Simulation summary

(110) tetragonal MgY2S3 surface (I4/mmm), 10.7 Å slab by DFT-LDA (remark: doubtful: it includes the strain energy of another functional's geometry) => surface energy 0.8 J/m2
AlVO4 (C2/m), (001) surface, 6.0 Å film by r2SCAN meta-GGA => surface energy 0.6 J/m2
(110) tetragonal Sr2Ca2Mg surface (I4/mmm), 11.7 Å slab by r2SCAN+SOC => surface energy 0.5 J/m2
(001) tetragonal Sc2Ge surface (P4/nmm), 14.8 Å slab by vdW-DF3-opt2 (remark: doubtful: it includes the strain energy of another functional's geometry) => surface energy 1.1 J/m2
(110) orthorhombic IrRh3 surface (Pmmm), 8.8 Å slab by DFT-LDA (remark: doubtful: it includes the strain energy of another functional's geometry) => surface energy 2.7 J/m2
(100) monoclinic Pd5Sn surface (C2/m), 8.3 Å slab by HSE06 hybrid DFT (remark: doubtful: it includes the strain energy of another functional's geometry) => surface energy 1.4 J/m2
(010) monoclinic Ba3TcO6 surface (C2/m), 6.0 Å slab by DFT (PBEsol) => surface energy 0.5 J/m2
Ir3RhIn4 (I4/mmm), (100) surface, 4.6 Å film by DFT (PBEsol) => surface energy 1.4 J/m2
AcScTeO6 (P312), (11-20) surface, 8.0 Å film by DFT (PBEsol) => surface energy 1.3 J/m2
MgH2OCl2 (Pnma), (100) surface, 13.2 Å film by MACE-MPA-0 (machine-learned potential) => surface energy 0.2 J/m2
(100) tetragonal Ir5Co4 surface (I4/mmm), 7.8 Å slab by optB88-vdW (remark: not the ground state; doubtful: it includes the strain energy of another functional's geometry) => surface energy 3.2 J/m2
Zr3NiCu2Al3 (P-62m), (10-10) surface, 16.9 Å film by DFT-LDA (remark: doubtful: it includes the strain energy of another functional's geometry) => surface energy 2.3 J/m2
(010) monoclinic FeSbSe surface (P21/c), 9.0 Å slab by r2SCAN meta-GGA => surface energy 1.0 J/m2
(110) tetragonal Sc3RuPd2 surface (P4/mmm), 9.1 Å slab by r2SCAN meta-GGA => surface energy 1.6 J/m2
(11-20) hexagonal NbMoRuC surface (P-6m2), 6.0 Å slab by r2SCAN+D3(BJ)-ATM => surface energy 3.0 J/m2
monoclinic cobalt(II) pyrovanadate (Co2V2O7) (C2/m), (010) surface plane, 4.2 Å slab by DFT (PBEsol) => surface energy 0.6 J/m2
(10-10) hexagonal ZrCoC surface (P-62m), 5.1 Å slab by r2SCAN+SOC => surface energy 2.4 J/m2
PdAgSn4 (P4/mmm), (101) surface, 3.8 Å film by HSE06 hybrid DFT (remark: doubtful: it includes the strain energy of another functional's geometry) => surface energy 0.5 J/m2
Ti2PdNi2 (P4/mbm), (100) surface, 10.1 Å film by EAM (force field) => surface energy 1.5 J/m2
(110) orthorhombic AgIn2SbTe2 surface (Cmc21), 13.7 Å slab by r2SCAN+D4 (remark: doubtful: it includes the strain energy of another functional's geometry) => surface energy 0.3 J/m2
(0001) rhombohedral Sc4IrNi2 surface (R-3m), 21.5 Å slab by HSE06 hybrid DFT (remark: doubtful: it includes the strain energy of another functional's geometry) => surface energy 1.0 J/m2
(100) monoclinic CdSbP surface (C2), 6.6 Å slab by HSE06 hybrid DFT => surface energy 0.6 J/m2
(10-10) hexagonal ThIrAl surface (P-62m), 6.2 Å slab by HSE06 hybrid DFT (remark: doubtful: it includes the strain energy of another functional's geometry) => surface energy 1.6 J/m2
(10-10) rhombohedral Sc4Pd2CuIn surface (R-3m), 5.4 Å slab by r2SCAN meta-GGA => surface energy 1.4 J/m2
BaZnAlSi2 (I-4m2), (100) surface, 8.9 Å film by MS0 (remark: doubtful: it includes the strain energy of another functional's geometry) => surface energy 0.6 J/m2
(100) orthorhombic SrZnGa2Sn surface (Imm2), 4.5 Å slab by r2SCAN meta-GGA => surface energy 0.7 J/m2
(001) monoclinic Mn3Co2 surface (C2/c), 8.7 Å slab by optPBE-vdW (remark: doubtful: it includes the strain energy of another functional's geometry) => surface energy 3.1 J/m2
Ca3PdCu (P21/m), (010) surface, 6.3 Å film by DFT (PBEsol) => surface energy 0.8 J/m2
MoNi2Si2 (P4/mbm), (100) surface, 13.4 Å film by DFT (PBEsol) => surface energy 2.5 J/m2
(110) tetragonal MgScZr2 surface (P4mm), 11.1 Å slab by DFT (PBEsol) => surface energy 1.4 J/m2
(001) orthorhombic BaCa2Sn surface (Cmcm), 9.0 Å slab by r2SCAN+SOC => surface energy 0.6 J/m2
(11-20) trigonal BaCaAg2Zn2 surface (P-3m1), 9.3 Å slab by DFT-LDA (remark: doubtful: it includes the strain energy of another functional's geometry) => surface energy 0.8 J/m2